Computed values

With r2SCAN+U, we obtain for monoclinic CuMgP₂O₇ [C2] a 3d orbital population per Cu atom (occupied states) of 9.2, a Cu 3d-band center vs. VBM (occupied states) of -3.14 eV, a 3p orbital population per P atom (occupied states) of 1.1, a P 3p-band center vs. VBM (occupied states) of -5.47 eV, a 2p orbital population per O atom (occupied states) of 5.1 and an O 2p-band center vs. VBM (occupied states) of -2.96 eV. Calculations on tetragonal YRh₂Ga [P4/mmm] with r2SCAN yield a 4d orbital population per Y atom (occupied states) of 2.1, an Y 4d-band center vs. EF (occupied states) of -3.21 eV, a 4d orbital population per Rh atom (occupied states) of 8.4, a Rh 4d-band center vs. EF (occupied states) of -2.57 eV, a 4s orbital population per Ga atom (occupied states) of 1.1 and a Ga 4s-band center vs. EF (occupied states) of -7.25 eV. Calculations on orthorhombic WAs₂ [Cmc2₁] with r2SCAN yield a 5d orbital population per W atom (occupied states) of 5.2, a W 5d-band center vs. EF (occupied states) of -2.99 eV, a 4s orbital population per As atom (occupied states) of 1.6, an As 4s-band center vs. EF (occupied states) of -11.88 eV, a 4p orbital population per As atom (occupied states) of 3.4 and an As 4p-band center vs. EF (occupied states) of -4.42 eV. Calculations on MgCu2-type SrAl2 [Fd-3m] with r2SCAN yield a 3p orbital population per Al atom (occupied states) of 2.5 and an Al 3p-band center vs. EF (occupied states) of -2.44 eV. With r2SCAN, we obtain for monoclinic FeNiP₄ [P2/m] a 3d orbital population per Fe atom (occupied states) of 7.0, a Fe 3d-band center vs. EF (occupied states) of -2.34 eV, a 3d orbital population per Ni atom (occupied states) of 8.7, a Ni 3d-band center vs. EF (occupied states) of -3.33 eV, a 3p orbital population per P atom (occupied states) of 3.5 and a P 3p-band center vs. EF (occupied states) of -4.36 eV. Calculations on triclinic NbP₂Se₆ [P1] with r2SCAN+rVV10 yield a 4d orbital population per Nb atom (occupied states) of 3.9, a Nb 4d-band center vs. VBM (occupied states) of -2.91 eV, a 3p orbital population per P atom (occupied states) of 3.0, a 4p orbital population per Se atom (occupied states) of 4.3 and a Se 4p-band center vs. VBM (occupied states) of -3.03 eV. With r2SCAN, we obtain for orthorhombic Ca₂Co₂RhIr₂B₄ [Fmmm] a 3d orbital population per Co atom (occupied states) of 7.9, a Co 3d-band center vs. EF (occupied states) of -1.65 eV, a 4d orbital population per Rh atom (occupied states) of 8.3, a Rh 4d-band center vs. EF (occupied states) of -2.93 eV, a 5d orbital population per Ir atom (occupied states) of 7.9 and an Ir 5d-band center vs. EF (occupied states) of -3.93 eV. With r2SCAN, we obtain for monoclinic Mg₂InGe [P2₁/m] a 4p orbital population per Ge atom (occupied states) of 3.8 and a Ge 4p-band center vs. EF (occupied states) of -2.90 eV. With r2SCAN+rVV10, we obtain for monoclinic CsSrTaSe₄ [P2₁/m] a 5p orbital population per Cs atom (occupied states) of 6.0, a Cs 5p-band center vs. VBM (occupied states) of -7.63 eV, a 5d orbital population per Ta atom (occupied states) of 3.7, a 4p orbital population per Se atom (occupied states) of 4.8 and a Se 4p-band center vs. VBM (occupied states) of -1.64 eV. With r2SCAN, we obtain for tetragonal La₄Pt₃Ga₁₆ [P4/mmm] a 4s orbital population per Ga atom (occupied states) of 1.1, a Ga 4s-band center vs. EF (occupied states) of -6.43 eV, a 4p orbital population per Ga atom (occupied states) of 1.9 and a Ga 4p-band center vs. EF (occupied states) of -3.38 eV. Calculations on monoclinic Zn₂CrWO₆ [P2₁/c] with r2SCAN+U yield a 3d orbital population per Zn atom (occupied states) of 9.9, a Zn 3d-band center vs. VBM (occupied states) of -6.18 eV, a 3d orbital population per Cr atom (occupied states) of 4.1, a Cr 3d-band center vs. VBM (occupied states) of -3.14 eV, a 5d orbital population per W atom (occupied states) of 3.3 and a W 5d-band center vs. VBM (occupied states) of -5.21 eV. With r2SCAN+rVV10, we obtain for NiRhSb6 [C2/m] a 5p orbital population per Sb atom (occupied states) of 3.2 and a Sb 5p-band center vs. EF (occupied states) of -3.65 eV. With r2SCAN, we obtain for trigonal ScCu₂P₂ [P3̄m1] a 3d orbital population per Sc atom (occupied states) of 1.9, a Sc 3d-band center vs. EF (occupied states) of -2.48 eV, a 3d orbital population per Cu atom (occupied states) of 9.7, a Cu 3d-band center vs. EF (occupied states) of -3.23 eV, a 3p orbital population per P atom (occupied states) of 4.2 and a P 3p-band center vs. EF (occupied states) of -3.46 eV. Calculations on C16H26N2S2 [P-1] with r2SCAN+rVV10 yield a 2p orbital population per C atom (occupied states) of 2.9, a C 2p-band center vs. VBM (occupied states) of -5.36 eV, a 1s orbital population per H atom (occupied states) of 0.7, a H 1s-band center vs. VBM (occupied states) of -5.38 eV, a 2p orbital population per N atom (occupied states) of 3.3 and a N 2p-band center vs. VBM (occupied states) of -4.21 eV. With r2SCAN+rVV10, we obtain for AuInZrTe3 [Cmcm] a 5d orbital population per Au atom (occupied states) of 9.6, an Au 5d-band center vs. EF (occupied states) of -5.04 eV, a 5s orbital population per In atom (occupied states) of 1.8, an In 5s-band center vs. EF (occupied states) of -4.10 eV, a 5p orbital population per In atom (occupied states) of 1.3 and a 4d orbital population per Zr atom (occupied states) of 2.9. Calculations on cubic Cd₃BeSe₄ [P4̄3m] with r2SCAN+rVV10 yield a 4d orbital population per Cd atom (occupied states) of 10, a Cd 4d-band center vs. VBM (occupied states) of -7.81 eV, a 4p orbital population per Se atom (occupied states) of 5.0 and a Se 4p-band center vs. VBM (occupied states) of -2.09 eV.